Task: estimate the r²SCAN result for Hf$_2$Pt$_9$Au (space group P4/mmm).
Answer: formation energy per atom -0.78 eV per atom

Q: What does r²SCAN give for Ti$_3$Ir$_4$In (space group P4/mmm)?
A: The formation energy per atom is -0.80 eV per atom.

Task: estimate the r2SCAN+rVV10 result for Rb2Na2CeSe4 (space group #12).
Answer: formation energy per atom -1.51 eV per atom

Q: What does r2SCAN+rVV10 give for C$_{16}$H$_{10}$CuN$_{12}$ (space group P$\bar{1}$)?
A: The formation energy per atom is 0.15 eV per atom.

Q: What does r²SCAN give for Na$_2$Cr$_2$SnSe$_6$ (space group C2/m)?
A: The formation energy per atom is -0.93 eV per atom.

Q: What does r²SCAN give for Fe$_4$Pt$_5$Ga (space group P4/mmm)?
A: The formation energy per atom is -0.38 eV per atom.

Task: estimate the r²SCAN result for NaCd$_2$InO$_4$ (space group I$\bar{4}$2m).
Answer: formation energy per atom -1.43 eV per atom

Q: What does r²SCAN give for Sc$_4$InSnC$_2$ (space group P$\bar{6}$m2)?
A: The formation energy per atom is -0.73 eV per atom.

Task: estimate the r²SCAN result for La$_3$BiO$_4$Se$_3$ (space group Amm2).
Answer: formation energy per atom -2.56 eV per atom

Q: What does r²SCAN give for ThAg$_2$ (space group P6/mmm)?
A: The formation energy per atom is -0.16 eV per atom.

Task: estimate the r2SCAN+rVV10 result for ScNpCl$_6$ (space group C2/m).
Answer: formation energy per atom -2.44 eV per atom

Task: estimate the r²SCAN result for Ca$_3$Zn$_2$Ga$_2$ (space group Pbcm).
Answer: formation energy per atom -0.41 eV per atom

Task: estimate the r²SCAN result for Sc2RhGeSi (space group C2/m).
Answer: formation energy per atom -1.06 eV per atom

Q: What does r²SCAN give for TiNb$_4$B$_6$ (space group Cmmm)?
A: The formation energy per atom is -0.91 eV per atom.

Q: What does r2SCAN+rVV10 give for C$_{32}$H$_{22}$F$_2$N$_6$NiS$_4$ (space group P$\bar{1}$)?
A: The formation energy per atom is 0.01 eV per atom.

Task: estimate the r²SCAN result for CaCu$_2$Ga (space group P6$_3$/mmc).
Answer: formation energy per atom -0.30 eV per atom

Q: What does r²SCAN give for Ce2Ir4GeSi3 (space group P-4m2)?
A: The formation energy per atom is -1.06 eV per atom.

Task: estimate the r²SCAN result for ZrCrCo (space group Amm2).
Answer: formation energy per atom -0.03 eV per atom

Task: estimate the r²SCAN result for RbLaP$_4$O$_{12}$ (space group P2$_1$).
Answer: formation energy per atom -2.67 eV per atom

Q: What does r²SCAN give for Ca$_3$Ag$_2$Ge$_4$ (space group C2/m)?
A: The formation energy per atom is -0.50 eV per atom.

Task: estimate the r2SCAN+rVV10 result for K$_4$Ce$_3$PmS$_8$ (space group R$\bar{3}$m).
Answer: formation energy per atom -2.15 eV per atom

Q: What does r²SCAN give for FePd$_2$Pt$_6$ (space group P4$_2$/mnm)?
A: The formation energy per atom is -0.17 eV per atom.

Q: What does r2SCAN+rVV10 give for CsCu$_2$Sc$_3$Te$_6$ (space group C2/m)?
A: The formation energy per atom is -1.15 eV per atom.

Q: What does r²SCAN give for Sr$_5$ZrTi$_4$O$_{15}$ (space group R$\bar{3}$m)?
A: The formation energy per atom is -3.47 eV per atom.

Task: estimate the r²SCAN result for LaY3Ga4 (space group P4/mmm).
Answer: formation energy per atom -0.63 eV per atom

Task: estimate the r²SCAN result for Sr$_2$BiGaO$_6$ (space group I4/m).
Answer: formation energy per atom -2.18 eV per atom

Task: estimate the r²SCAN result for LiMgCdF$_6$ (space group P4$_2$nm).
Answer: formation energy per atom -2.73 eV per atom

Q: What does r²SCAN give for GdCo5 (space group P6/mmm)?
A: The formation energy per atom is -0.06 eV per atom.

Q: What does r²SCAN give for V$_7$Rh$_6$ (space group R$\bar{3}$m)?
A: The formation energy per atom is -0.23 eV per atom.

Q: What does r2SCAN+rVV10 give for K3SiS3 (space group C2/m)?
A: The formation energy per atom is -1.35 eV per atom.

Q: What does r²SCAN give for RbMg(CO$_3$)$_2$ (space group C2/c)?
A: The formation energy per atom is -1.82 eV per atom.

Task: estimate the r²SCAN result for WRh$_2$Cu (space group I4/mmm).
Answer: formation energy per atom -0.16 eV per atom